Simulation summary

DD-PBE0 on HSE06 geometries predicts that a Zn-on-Si substitution in 3C-silicon carbide (3C polytype, charge +1, spin 3/2, about Td symmetry, nucleus: C with 4 Si at 1.89 Å, 2.95 Å from the atom with the most spin, mean of 12 alike) has a ¹³C isotropic hyperfine parameter a<sub>iso</sub> of 2.85 MHz, a ¹³C anisotropic hyperfine parameter b (A∥ = a + 2b) of 1.95 MHz and a site spin magnetisation (Voronoi-cell integration) of 0.052 electrons.
r2SCAN on HSE06 geometries gives a substitutional Ag atom in diamond (carbon) (charge -1, spin 1, about C3v symmetry, nucleus: C with 4 C at 1.54 to 1.56 Å, 2.97 Å from the atom with the most spin, mean of 3 alike) (remark: in a test radical the isotropic part was over 25% off the all-electron value) a ¹³C isotropic hyperfine parameter a<sub>iso</sub> of 5.65 MHz and a ¹³C anisotropic hyperfine parameter b (A∥ = a + 2b) of -0.52 MHz.